Simulation summary

Calculations on Al6O3(PO4)4 (C2) with HSE06 yield a calculated direct band gap of 7.02 eV.